DFT results

DFT (r2SCAN) gives an O atom (bonded to 1 Ga and 3 Zn; 2.73 Å from the defect) at an O vacancy holding two H (charge 0; as two H on metals; the missing O was bonded to 1 In, 1 Ga and 1 Zn; nearest metals Zn at 2.6 Å, In at 2.6 Å, Ga at 2.7 Å, Zn at 2.9 Å and Zn at 3.2 Å) in amorphous InGaZnO4 of low density (5.53 g/cm³) (remark: such values missed their lab check; a learned potential made the glass) a nuclear quadrupole coupling constant C_Q of ¹⁷O of -1.98 MHz and a η (EFG) of 0.46.